hexagonal Sn2Pd4SrBa in P-6m2, hexagonal | r²SCAN | lightness (L*) 74 | a* value 4 | b* 9 | colour coordinate C* (CIELAB) 10
orthorhombic SnIn5Y2 in Pbam, orthorhombic | r²SCAN | lightness (L*) 87 | a* value 1 | b* 2 | colour coordinate C* (CIELAB) 2
monoclinic CoTeSe2 in P21/m, monoclinic | r2SCAN+rVV10 | lightness (L*) 74 | a* value -1 | b* 1 | colour coordinate C* (CIELAB) 1
monoclinic IrO2F in Cc, monoclinic | r²SCAN | lightness (L*) 66 | a* value -4 | b* 12 | colour coordinate C* (CIELAB) 12
tetragonal ZnIr3Mg4 in I4/mmm, tetragonal | r²SCAN | lightness (L*) 84 | a* value 0.00 | b* 9 | colour coordinate C* (CIELAB) 9
TaNbPd6 in Pmm2 | r²SCAN | lightness (L*) 79 | a* value 1 | b* -1 | colour coordinate C* (CIELAB) 1
orthorhombic ReWTi in Cmcm, orthorhombic | r²SCAN | lightness (L*) 80 | a* value 1 | b* 3 | colour coordinate C* (CIELAB) 3
Ag5Al2 in C2/m | r²SCAN | lightness (L*) 86 | a* value 0.00 | b* 3 | colour coordinate C* (CIELAB) 3